First-principles data

bcc elemental silver was studied in PBE (remark: doubtful: it includes the strain energy of another functional's geometry), where its structural energy difference ΔE relative to the hcp phase equals 23.25 meV per atom.
copper (No. 227) was studied in GFN1-xTB (tight binding), where its structural energy difference ΔE relative to the hcp phase equals 63.85 meV per atom.
Within RPBE, alpha-cobalt metal (initial symmetry P-3m1) (remark: doubtful: it includes the strain energy of another functional's geometry) is found to have a structural energy difference ΔE relative to the hcp phase of -0.030 meV per atom.
Within rSCAN, bcc lanthanum metal (remark: doubtful: it includes the strain energy of another functional's geometry) is found to have a structural energy difference ΔE relative to the hcp phase of 86.68 meV per atom.